Formula	Space group	Theory	Density of electronic states g(E) within roughly 0.4 eV on either side of the Fermi level [states/eV per atom]
PdNi4In	No. 216	hybrid DFT (HSE06)	0.626
AuSnAs	No. 156	DFT-PBEsol	0.516